Calculated properties

When Ni(CH3C(O)CHC(CH2)O)(acac) adsorbed on Al-terminated NiAl(100) (acac: acetylacetonate) is calculated with rev-vdW-DF2 (remark: some starts fell apart, so it may be short-lived), the nearest surface Al distance from adsorbate Ni is 2.26 angstrom, the nearest surface Al distance from adsorbate C is 2.13 angstrom, the nearest surface Al distance from adsorbate O is 1.78 angstrom, the maximum C-C bond length within the adsorbate is 1.54 angstrom, the longest C-O bond length in the adsorbate is 1.48 angstrom and the nickel–carbon bond length in the adsorbate is 1.97 angstrom.
We ran rev-vdW-DF2 on Ni(cyclo[C(CHCH3)CHCHCHCH])(EtCp) adsorbed on Al-terminated Ni2Al3(10-11) (remark: some starts fell apart, so it may be short-lived) and found that its nearest surface Al distance from adsorbate Ni is 2.31 angstrom, its nearest surface Al distance from adsorbate C is 2.12 angstrom, its maximum C-C bond length within the adsorbate is 1.53 angstrom and its longest Ni-C bond length in the adsorbate is 2.35 angstrom.